Simulation summary

At the DFT-r2SCAN level, an O atom (bonded to 2 In, 1 Ga and 1 Zn; 3.96 Å from the defect) at interstitial H (charge -1; as a hydroxyl; nearest metals Zn at 2.5 Å, In at 2.7 Å, In at 2.7 Å, Zn at 3.1 Å and In at 3.3 Å) in InGaZnO4 in a low-density amorphous state at 5.24 g/cm³ (remark: not checked against measurements; a learned potential made the glass; it may ionize in a larger cell; metals trap two of the electrons, and in HSE06 such forms are almost never as stable as charge +1; includes a lasting rearrangement of the glass; without the cell's charged background, about 0.2 eV higher per unit of positive charge; with the core hole its sign may differ) shows an initial-state contribution to the O 1s binding energy shift from the average over O atoms in the defect-free film of -0.07 eV and a ΔEB(O 1s, initial state) with respect to the same site in the defect-free cell of 0.26 eV.